First-principles data

α-cristobalite SiO2(101) with 4.9 Si-H per nm², etch step (*O)3SiH + HF(g) + H2O(g) → (*O)3SiF + H2(g) + H2O(g) (HF replacing H, with H2O as the proton's relay), 1.63 nm² cell / HSE06-D3(BJ)//r2SCAN+rVV10 with a ωB97M-V cluster correction (remark: not checked against measurements) / combined adsorption energy E_ads of both molecules in the pre-reaction complex (negative if favourable): -0.72 eV / E_rxn (non-interacting products minus non-interacting reactants): -1.41 eV / ΔE (separated reactants → adsorbed products): -1.65 eV / total desorption energy of the two gaseous products: 0.24 eV